Computed values

We ran r2SCAN on intermetallic Sc₃Cu₅ (P4/mmm) and found that its mean energy for a set of vacant lattice sites is 1.39 eV.